Calculated properties

Calculations on PdAg2Au3 in P2_1/m, no. 11 with r2SCAN meta-GGA yield a theoretical E_g (with SOC) of 0.00 eV.
With r2SCAN+U, we obtain for CrTi3Sb2(PO4)6 in P1, no. 1 an average net Bader charge per Cr atom of 1.99 e, an average net Bader charge per Ti atom of 2.40 e, an average net Bader charge per Sb atom of 1.50 e, an average net Bader charge per P atom of 3.90 e and an average net Bader charge per O atom of -1.48 e.
With r2SCAN meta-GGA, we obtain for Sr3Ga3Ge2 in Cmcm, no. 63 (remark: metallic, and in good metals electrons carry most of the heat) a bulk-to-shear modulus ratio of 1.40, a longitudinal wave speed c_L of 4.23 km s⁻¹, a sound velocity v_T (shear mode) of 2.56 km s⁻¹, a Debye-averaged speed of sound of 2.83 km s⁻¹, a Debye temperature (Θ_D) of 284 K and a theoretical minimum κ_L of 0.59 W/m·K.
Calculations on C15H18NOP in P2_1, no. 4 with r2SCAN + SOC yield an energy separation of the spin-split valence bands of 0.00 meV and a conduction-band spin splitting of 0.00 meV.
With r2SCAN meta-GGA, we obtain for Ra2CmOsO6 in Fm-3m, no. 225 an average net Bader charge per Ra atom of 1.62 e, an average QTAIM charge on Cm of 2.06 e, an average net Bader charge per Os atom of 2.31 e and an average net Bader charge per O atom of -1.27 e.
With r2SCAN meta-GGA, we obtain for Na3V5O14 in P31m, no. 157 a distance between the nearest vanadium and oxygen atoms of 1.59 Å and a distance between the nearest sodium and oxygen atoms of 2.49 Å.
Calculations on Rb4Pa3PuS12 in Im-3m, no. 229 with r2SCAN+rVV10 yield a formation energy from the elements of -1.70 eV/atom.
Calculations on Ba2Ag3Sn6 in P-62m with r2SCAN meta-GGA yield a CIE 1976 lightness of 81, an a* coordinate in CIELAB color space of 4, a CIELAB b* of -1 and a CIE 1976 a,b chroma of 4.